Calculated properties

PET-MAD-S 1.6 (machine-learned potential) run on GeSi3 [Pm], As substituting for Ge (next to 4 Si), 1 in 8 finished: substitution energy E_sub = 0.07 eV
r2SCAN run on SrV3O8 [C2/m, monoclinic] finished: DOS near E_F (about ±0.4 eV) = 0.138 states/eV per atom, spin polarization near E_F = 97.85 %, maximum spin magnetic moment on a single atom = 0.790 μB
HSE06 run on MgLa2Pd3As4 [P-4m2, tetragonal], Cd incorporated on the Mg sublattice, 1 out of 4 finished: DOS near E_F (about ±0.4 eV) = 0.273 states/eV per atom
HISS+SOC run on ordered Cs0.75Rb0.25F2 [Immm, orthorhombic] finished: calculated band-gap energy = 0.00 eV